Simulation summary

* TaRh2Al5 (space group I4/mmm): BLYP (remark: doubtful: it includes the strain energy of another functional's geometry) enthalpy of formation -0.63 eV/atom
* trigonal Mg₂SnS₂Te (space group P3m1): SCAN (remark: doubtful: it includes the strain energy of another functional's geometry) enthalpy of formation -0.98 eV/atom
* hexagonal CaNi₃Si₂ (space group P6/mmm): HSE (remark: doubtful: it includes the strain energy of another functional's geometry) enthalpy of formation -0.60 eV/atom
* rhombohedral Mg₂AlTaO₆ (space group R3): GGA-PBEsol enthalpy of formation -2.96 eV/atom
* trigonal Ni₂AuTe₆ (space group P3̄1m): r²SCAN enthalpy of formation -0.15 eV/atom
* orthorhombic Bi₄SeTe₅ (space group Imm2): DFT-LDA (remark: doubtful: it includes the strain energy of another functional's geometry) enthalpy of formation -0.08 eV/atom
* hexagonal TiZrN₂ (space group P6̄m2): GGA-PBEsol enthalpy of formation -1.83 eV/atom
* monoclinic Ti₂Al₂C₃ (space group C2/m): GGA-PBEsol enthalpy of formation -0.36 eV/atom